Formula	Case	Functional	Substitution energy [eV]
beta-Mn-type Al2Mo3C	cadmium atom occupying a molybdenum lattice site (CdMo), sublattice concentration 1/12	MACE-MPA-0 (machine-learned potential)	2.1